Computed values

formula; space group; method; result
Cr2Pt6B; Fm-3m; r2SCAN; "field gradient Vzz (Pt) -5.14 ×10²¹ V/m²; field gradient's asymmetry (Pt) 0.00"
AuGaS2; Cc; r2SCAN; "field gradient Vzz (Au) -45.8 ×10²¹ V/m²; field gradient's asymmetry (Au) 0.28; quadrupole coupling size (Au) 606 MHz; highest NQR line (Au) 307 MHz"